Simulation summary

- KAcTiO4 [P4/nmm]: r2SCAN+SOC r²SCAN bandgap including SOC 2.83 eV
- KSr2SbCl8 [P2/m]: r2SCAN+rVV10 ΔE(VB1–VB2) 0.75 eV
- C15H15NO2 [P-1]: r2SCAN+rVV10 C44 11.7 GPa, C55 8.4 GPa, C66 4.7 GPa, C14 2.5 GPa, C15 0.0 GPa, C16 -0.5 GPa
- LaAu9In2 [R-3m]: r2SCAN average atomic basin volume of lanthanum from Bader analysis 22.2 Å3, average atomic basin volume of gold from Bader analysis 20.3 Å3, average atomic basin volume of indium from Bader analysis 21.2 Å3
- Y2RhGeSi [C2/m]: r2SCAN PDOS(EF) of yttrium 4d orbitals per eV per atom of Y 0.50, PDOS(EF) of rhodium 4d orbitals per eV per atom of Rh 0.41, PDOS(EF) of germanium 4s orbitals per eV per atom of Ge 0.016, PDOS(EF) of germanium 4p orbitals per eV per atom of Ge 0.32, PDOS(EF) of silicon 3p orbitals per eV per atom of Si 0.14
- Ba2CoTiO6 [C2/m]: r2SCAN+U calculated direct-gap volume deformation potential aV 0.48 eV, logarithmic volume derivative of the magnetic moment 0.33, bulk modulus B 121 GPa
- AgCrI4 [C2/m]: r2SCAN+U+rVV10 magnetisation μ0M 0.18 T, DOS spin polarization at EF 94 %
- HfAgZn14 [Amm2]: r2SCAN bulk resistivity times mean free path along the axis where the product is largest 18.9 ×10⁻¹⁶ Ω m²
- CaAg2BiSb [P4/nmm]: r2SCAN+rVV10 calculated Eg^SOC 0.00 eV
- LiCaUF8 [I-4]: r2SCAN+U local magnetic moment on U 0.87 μB
- La2GeS [R-3m]: r2SCAN+rVV10 formation energy from the elements -1.7 eV atom⁻¹
- CuS6Br2 [P-1]: r2SCAN+rVV10 shortest S–S bond length 2.06 Å, Cu–S nearest-neighbor distance 2.32 Å, Cu–Br nearest-neighbor distance 2.43 Å